Within r²SCAN ΔSCF, the metal atom (of those within 4 Å) whose 1s level changes most at interstitial H (charge +1) in amorphous gallium-zinc oxide (1:5 Ga:Zn) (remark: not checked against measurements; a learned potential made the glass; some sites include a lasting rearrangement of the glass) is found to have a scatter (1σ) of the core-level Ga 2p binding-energy shift (over 6 sites where that is Ga) of 0.34 eV and a scatter (1σ) of the core-level Zn 2p binding-energy shift (over 22 sites where that is Zn) of 0.37 eV. Within HSE06 ΔSCF on r²SCAN geometries, the nearest metal to an H on metal at an O vacancy holding two H (charge +2) in amorphous Ga2O3 (remark: not checked against measurements; a learned potential made the glass) is found to have a scatter (1σ) of the core-level Ga 2p binding-energy shift (over 8 sites where that is Ga) of 0.36 eV. The nearest metal to an H on metal at an O vacancy holding two H (charge +2) in amorphous gallium-zinc oxide (1:2 Ga:Zn) was studied in HSE06 ΔSCF on r²SCAN geometries (remark: not checked against measurements; a learned potential made the glass), where its scatter (1σ) of the core-level Ga 2p binding-energy shift (over 4 sites where that is Ga) equals 0.51 eV. The metal atom (of those within 4 Å) whose 1s level changes most at interstitial H (charge +1) in amorphous Ga-Zn oxide (Ga:Zn = 1:1) was studied in LAK ΔSCF on r²SCAN geometries (remark: not checked against measurements; a learned potential made the glass; some sites include a lasting rearrangement of the glass), where its scatter (1σ) of the core-level Ga 2p binding-energy shift (over 18 sites where that is Ga) equals 0.30 eV and its scatter (1σ) of the core-level Zn 2p binding-energy shift (over 14 sites where that is Zn) equals 0.38 eV.